DFT results

In-substituted polar orthorhombic HfO2 with In on 6.25% of cation sites and 1.56% of the O sites vacant to compensate it, cell relaxed to zero stress, single Hf30In2O63 SQS, all units switched together via the tetragonal structure; DFT-LDA (remark: the same calculation in r2SCAN+rVV10 missed its lab check; real films switch at far lower fields); intrinsic coercive field for forward switching, from the steepest slope of the energy path 15.3 MV/cm; Ec,int from the path's maximum slope, backward direction 15.8 MV/cm
Ga5Pd (space group I4/mcm, tetragonal), relaxed using the r2SCAN functional; r²SCAN + spin-orbit coupling + Boltzmann transport with a constant mean free path (remark: not checked against measurements); Δρ⊥/ρ0 (orbital, averaged over three axes, Bλ = 100 T·nm) 4.0 %; Δρ⊥/ρ0 (orbital, averaged over three axes, Bλ = 1000 T·nm) 110 %; longitudinal orbital MR (three-axis average, field × mean free path = 100 T nm) 1.8 %; longitudinal orbital MR (three-axis average, field × mean free path = 1000 T nm) 28 %
Si, point defect Mo(i), N_defect = 1E+20 cm-3, zero defect charge; PBEsol (partly with r²SCAN force constants) + T-matrix and Boltzmann transport (remark: the same calculation in r2SCAN missed its lab check; from a small supercell, whose images affect the defect strongly); κ_lat at 300 K with defect-induced IFC changes alone (defect mass set to zero) 87.3 W/mK
a-SiO2 (4.1 OH/nm²), reaction [C2H3O2]* + HfCpCl3 → Cl* + [C2H3O2]Hf(C5H5)Cl2 (HfCpCl3 = trichloro(cyclopentadienyl)hafnium) at a full inhibitor layer of acetic acid (bound by AcOH + OH* → C2H3O2* + H2O; 3.4 per nm²), 1.45 nm² supercell, gas pressure 10 Pa; transition-state theory on r²SCAN+rVV10 (remark: not checked against measurements; one patch of a glass that a learned potential made; the slab has a lower form; with estimated vibrations); Arrhenius activation energy for desorption of the gaseous product at 250 °C 0.98 eV; log10 of the product desorption prefactor in s⁻¹ (250 °C) 19.8; base-10 logarithm of the product desorption rate constant in s⁻¹ at 250 °C 10.4
gas-phase ion-pair formation e⁻ + ZnCl2(NMe3) → ZnCl2⁻ + NMe3⁺ + e⁻; r²SCAN-D4//ωB97X-D3(BJ) (remark: not checked against measurements); thermodynamic threshold energy at 0 K 7.35 eV
Mo; r²SCAN + Boltzmann transport; λ_mfp at 295 K, from ρλ/ρe-ph 11.8 nm; current-weighted electron mean free path at 295 K 13.5 nm
gaseous BCl2CH3; ωB97X-D3(BJ); μ 1.52 D
Cu2O(100) with 5.6 bridging OH per nm² (a model of copper's native oxide), reaction Ru(tmm)(CO)3 → Ru(tmm)(CO)2* + CO (Ru(tmm)(CO)3 = tricarbonyl(trimethylenemethane)ruthenium) at a full inhibitor layer of bis(dimethylamino)dimethylsilane (bound by SiMe2(NMe2)2 + H* → SiC4H12N* + C2H7N; 1.4 per nm²), less one molecule per cell,, 1.43 nm² cell, gas at 10 Pa; transition-state theory on optB88-vdW//r²SCAN+rVV10 (remark: not checked against measurements; an unconfirmed saddle; with estimated vibrations); Arrhenius Ea of the reaction from the adsorbed state at 250 °C 1.25 eV; log k (base 10, k in s⁻¹) for the surface reaction from the adsorbed state at 250 °C 0.9; log10 of the back-reaction rate constant in s⁻¹ at 250 °C 8.2; log10 of the reaction probability per surface collision at 250 °C -9.9